Simulation summary

Within DD-RSH-CAM, the point defect Feᵢ in GeAsSe (Pnna) (remark: this charge state isn't settled) is found to have a distance from the Fe atom to its nearest neighbour, Se (charge +2) of 2.53 Å and a distance from the Fe atom to its nearest neighbour, As (charge 0) of 2.56 Å. Within r2SCAN+rVV10, Fe on Ge's site in alpha-GeSe (Pnma) (remark: this charge state isn't settled) is found to have a distance from the Fe atom to its nearest neighbour, Se (charge 0) of 2.46 Å, a displacement of the Fe atom from the lattice site (charge 0) of 0.68 Å, a distance from the Fe atom to its nearest neighbour, Se (charge -3) of 2.47 Å and a displacement of the Fe atom from the lattice site (charge -3) of 0.21 Å. Fe on W's site beside an adatom of H in free-standing monolayer 2H-WSe2 was studied in HSE06 (remark: the same atoms are lower as another defect; such sites, shapes and spins missed their lab check), where its distance from the Fe atom to its nearest neighbour, Se (charge +1) equals 2.37 Å, its Bader charge of the Fe atom (charge +1) equals 0.74 e, its distance from the H atom to its nearest neighbour, Se (charge +1) equals 1.48 Å, its height of the H atom above the sheet's outer atomic plane (charge +1) equals 1.18 Å, its Bader charge of the H atom (charge +1) equals -0.08 e and its distance from the Fe atom to its nearest neighbour, Se (charge 0) equals 2.46 Å.